antipolar orthorhombic (Pbca) ZrO2 with Y on 12.5% of the cation sites and compensating vacancies on 3.12% of the O sites, with the dopants clustered on neighbouring sites, stress-free, Zr28Y4O62 cell; PBEsol; pseudocubic short-axis length: 5.075 Å; median of the three pseudocubic lattice parameters: 5.138 Å; pseudocubic long-axis length: 5.240 Å
α-quartz SiO2 in No. 154, Al_{Si}–F_{i} center, charge +1, spin 1/2, about C1 symmetry, nucleus: O with 1 Si at 1.62 Å and 1 Al at 1.69 Å, 2.63 Å from the atom with the most spin; HSE06 (remark: a lower, rearranged state exists; HSE06, which gave the structure, may spread the hole too far); local p-channel spin population (PAW-sphere projection): 0.244 electrons